First-principles data

DFT-r2SCAN gives Hf2Ni4ZnIn (space group P-3m1, trigonal) a states at Fermi level with spin-orbit coupling of 0.69 per eV per atom.